First-principles data

LDA gives B1 C1 Ti2 in Amm2, no. 38 (remark: doubtful: the cell and its end members may not have kept one structure) a ΔH_mix relative to TiB (Cmcm) and TiC (Cmcm) of 104.2 meV per atom.

PBEsol predicts that Ti4B3C in Cm (remark: doubtful: the cell and its end members may not have kept one structure) has a ΔH_mix relative to TiB (Cmcm) and TiC (Cmcm) of 46.92 meV per atom.